First-principles data

crystal  space group  method  result
CrNa4S8Y3  R-3m, rhombohedral  r2SCAN  electron effective mass in the ab plane 0.99 m_0; electron effective mass along c 1.7 m_0
C9H20LiN3O2S  P-1, triclinic  r2SCAN+rVV10  me* (7° from [100]) 13 m_0
InO4P  I-4, tetragonal  r2SCAN  electron effective mass in the ab plane 0.64 m_0; electron effective mass along c 0.59 m_0
Ba4P2O  I4/mmm  r2SCAN+rVV10  electron effective mass in the ab plane 0.24 m_0; electron effective mass along c 0.83 m_0
NbO4Tb  C2/c, monoclinic  r2SCAN  effective mass of electrons at an angle of 4° to the crystallographic c axis 1.1 m_0; electron eff. mass (4° off the (100) normal) 1.9 m_0; electron effective mass along [010] 4.0 m_0
RbLuHgS3  Cmcm  r2SCAN+rVV10  electron effective mass along c 0.29 m_0; electron effective mass along a 0.35 m_0; electron effective mass along [010] 0.63 m_0
Ba3MgO6Pt  R-3c, rhombohedral  r2SCAN  electron effective mass in the ab plane 7.4 m_0; electron effective mass along c 6.5 m_0
HNbSeTe  R3m, rhombohedral  r2SCAN+rVV10  electron effective mass in the ab plane 0.57 m_0; electron effective mass along c 0.51 m_0
FFeO  P21, monoclinic  r2SCAN+U  electron effective mass along c 4.0 m_0; electron effective mass along a 30 m_0; electron effective mass along [010] 35 m_0
C24H26Cd2N4O10  P-1, triclinic  r2SCAN+rVV10  conduction-band effective mass at 4° to the b direction 3.4 m_0; me* (19° from [100]) 19 m_0; electron effective mass along a direction 18° from the reciprocal axis c* 31 m_0
Ba2B2O5  Immm  r2SCAN  electron effective mass along c 0.45 m_0; electron effective mass along a 0.64 m_0; electron effective mass along [010] 0.70 m_0
P4Rb2Zn5  Cmcm, orthorhombic  r2SCAN  electron effective mass along a 0.20 m_0; electron effective mass along c 0.24 m_0; electron effective mass along [010] 0.28 m_0
Li8O6Tc  R-3, rhombohedral  r2SCAN  electron effective mass in the ab plane 5.6 m_0; electron effective mass along c 28 m_0
BaMn2P2  I4/mmm, tetragonal  r2SCAN  electron effective mass in the ab plane 0.26 m_0; electron effective mass along c 0.84 m_0
Ba2PbIrO6  C2/m  r2SCAN  me* (13° from [100]) 0.84 m_0; electron effective mass along a direction 13° from the reciprocal axis c* 1.0 m_0; electron effective mass along [010] 1.5 m_0
B2O6SrTe  R-3, rhombohedral  r2SCAN  electron effective mass in the ab plane 0.79 m_0; electron effective mass along c 1.8 m_0
Rb2(O2)(OH)  Fmmm  r2SCAN  electron effective mass along c 4.5 m_0; electron effective mass along [010] 6.0 m_0; electron effective mass along a 11 m_0
CClEuO2  C2/m, monoclinic  r2SCAN  electron effective mass along [010] 6.7 m_0; me* (3° from [100]) 7.0 m_0
Al2CO  I-42d, tetragonal  r2SCAN  electron effective mass in the ab plane 0.38 m_0; electron effective mass along c 0.41 m_0
BiLi2NpTe4  P2/m, monoclinic  r2SCAN+rVV10  electron effective mass along [010] 0.21 m_0; effective mass of electrons at an angle of 3° to the crystallographic c axis 0.31 m_0; electron eff. mass (3° off the (100) normal) 1.2 m_0
C13H16O3  P21, monoclinic  r2SCAN+rVV10  electron effective mass along a 2.7 m_0; electron effective mass along [010] 3.5 m_0
AgBa2P  R3m, rhombohedral  r2SCAN+rVV10  electron effective mass in the ab plane 0.40 m_0; electron effective mass along c 0.65 m_0
C12H10Na2O6P2  C2/c, monoclinic  r2SCAN+rVV10  electron effective mass along c 3.6 m_0; electron effective mass along [010] 8.8 m_0
C14H20O3  P-1, triclinic  r2SCAN+rVV10  me* (3° from [100]) 7.3 m_0